Computed values

Compound & System & Functional & Remark & Result \\
\hline
unsupported (101) nanosheet comprising 8 cationic layers of orthorhombic Pca21-ZrO2 & polar axis c, with 1 HF taken up on each face per 37 Å² cell & r2SCAN+rVV10 & not checked against measurements; it may have no barrier to the lower form; only metastable & mean cation Bader charge in cation layer 7 (counted from the polarization's positive face) 2.68 e; mean cation Bader charge in cation layer 8 (counted from the polarization's positive face) 2.67 e \\
a free-standing (110) film of 8 cation layers cut from monoclinic (P21/c) Hf0.5Zr0.5O2 & Hf and Zr in alternate planes, with 1 HF taken up on each face per 38 Å² cell & r2SCAN+rVV10 & not checked against measurements; sensitive to the arrangement of H & mean cation Bader charge in cation layer 7 (counted from the face with the higher vacuum level) 2.67 e; mean cation Bader charge in cation layer 8 (counted from the face with the higher vacuum level) 2.64 e \\